{"formula": "tin oxide (Sn23O44)", "sg": "P2/m", "case": "(100) slab", "xc": "r²SCAN", "surface energy γ [J/m2]": 0.04}
{"formula": "Mg6Cd2SeS7(201)", "sg": "P-4m2", "xc": "r²SCAN", "remark": "may be polar", "surface energy γ [J/m2]": 0.65}
{"formula": "V-Fe-Al compound VFe2Al3", "sg": "P-3m1", "case": "(11-20) slab", "xc": "r²SCAN", "surface energy γ [J/m2]": 1.81}
{"formula": "Sc7Sb9S24(100)", "sg": "P1", "xc": "r²SCAN", "remark": "may be polar", "surface energy γ [J/m2]": 0.45}
{"formula": "Rb2BaPb2UO9(10-12)", "sg": "P-3c1", "xc": "r²SCAN", "remark": "may be polar", "surface energy γ [J/m2]": 0.86}
{"formula": "w-BAs(10-13)", "xc": "r²SCAN+rVV10", "surface energy γ [J/m2]": 1.86}
{"formula": "PtTiO4", "sg": "Cmmm", "case": "(110) surface", "xc": "r²SCAN+U", "surface energy γ [J/m2]": 1.62}
{"formula": "tungsten nitride (W3N2)", "sg": "R-3m", "case": "(0001) slab", "xc": "r²SCAN", "surface energy γ [J/m2]": 2.39}
{"formula": "copper protactinium oxide (Cu2Pa4O11)", "sg": "C2/c", "case": "(110) slab", "xc": "r²SCAN+U", "surface energy γ [J/m2]": 0.97}
{"formula": "P4S6(021)", "sg": "P21/c", "xc": "r²SCAN+rVV10", "surface energy γ [J/m2]": 0.15}
{"formula": "beryllium scandium sulfide (BeSc2S4)", "sg": "Fd-3m", "case": "(100) slab", "xc": "r²SCAN", "surface energy γ [J/m2]": 0.69}
{"formula": "La9BiP6S2(103)", "sg": "P2/m", "xc": "r²SCAN", "surface energy γ [J/m2]": 0.64}
{"formula": "Sc-Zr-Tc compound ScZrTc4", "sg": "P63mc", "case": "(21-30) slab", "xc": "r²SCAN", "surface energy γ [J/m2]": 2.55}
{"formula": "Ba16CuZn3Ga4N16", "sg": "P-1", "case": "(1-42) surface", "xc": "r²SCAN+rVV10", "surface energy γ [J/m2]": 0.56}
{"formula": "BaAgTiNbO6", "sg": "F-43m", "case": "(211) surface", "xc": "r²SCAN", "remark": "may be polar", "surface energy γ [J/m2]": 1.85}
{"formula": "KGeNbO5(101)", "sg": "P21/c", "xc": "r²SCAN", "surface energy γ [J/m2]": 0.82}